DFT results

Within scalar-relativistic r2SCAN, the helium–indium neutral-atom pair in isolation (lowest electronic state found, unrestricted calculation) is found to have a twice the total spin projection (2S_z) at 0.7 Å of 1, a twice the total spin projection (2S_z) at 0.8 Å of 1, a twice the total spin projection (2S_z) at 0.9 Å of 1, a twice the total spin projection (2S_z) at 1 Å of 1, a twice the total spin projection (2S_z) at 1.1 Å of 1 and a twice the total spin projection (2S_z) at 1.2 Å of 1.